{"compound": "RbHgCO3F", "space_group": "P-6", "system": "wavelength: 1064", "method": "at 1064 nm, r2SCAN carried to HSE06's gap by Miller's rule", "maximum phase-matched d_eff at 1064 nm [pm/V]": 5.44, "phase-matched figure of merit d_eff²/n³ at 1064 nm [pm²/V²]": 6.117, "powder SHG coefficient at 1064 nm [pm/V]": 4.57, "maximum second-order NLO coefficient d with the second harmonic co-polarized with the 1064 nm pump [pm/V]": 6.62}
{"compound": "RbAgThF6", "space_group": "P-6", "system": "wavelength: 1064", "method": "at 1064 nm, r2SCAN carried to HSE06's gap by Miller's rule", "maximum phase-matched d_eff at 1064 nm [pm/V]": 0.31, "phase-matched figure of merit d_eff²/n³ at 1064 nm [pm²/V²]": 0.03, "powder SHG coefficient at 1064 nm [pm/V]": 0.39, "maximum second-order NLO coefficient d with the second harmonic co-polarized with the 1064 nm pump [pm/V]": 0.57}